DFT results

* MnWB4 [Immm]: PBEsol (remark: doubtful: the cell and its end members may not have kept one structure) mixing energy relative to MnB2 and WB2 in the P6/mmm structure 20.85 meV per atom